We ran Boltzmann equation in r2SCAN on HfSi2O6 (space group C2/c, no. 15) and found that its coherence fraction κC/(κP + κC) at 300 K from r2SCAN BTE calculations is 2.73 %, its lattice thermal conductivity anisotropy ratio κ_max/κ_min at 300 K (BTE, r2SCAN) is 1.54, its r2SCAN phonon thermal conductivity κph in the direction of poorest heat conduction at 300 K is 8.86 W/mK, its r2SCAN Boltzmann-equation mean phonon linewidth relative to frequency at 300 K is 1.10 % and its r2SCAN BTE lattice thermal conductivity at 300 K, averaged over x, y and z is 10.75 W/mK. When LaHfRh (space group P4/nmm, no. 129) is calculated with r2SCAN, the net magnetization is 0.00 μB per atom.